DFT results

FeSi2Ti2 (space group #127), (1 0 0) face, 12.0 Å film / MACE-MPA-0 (machine-learned potential) / γ_surf 2.50 J/m^2
Y6InTe5 (space group C2/m), neutral Y vacancy (site 1 of 2), 36-atom cell / MS-PBEl / DOS within ~0.4 eV of E_F 0.362 states/eV per atom
Sc3Pt2Ga3, (10-10) film, about 12 Å thick (on the ordered crystal's own axes) / DFT (r2SCAN) / calculated bandgap energy 0.00 eV
Ag4Al (space group #87), (1 1 0) face, 4.5 Å film / DFT (r2SCAN) (remark: doubtful) / DOS within ~0.2 eV of E_F 0.302 states/eV per atom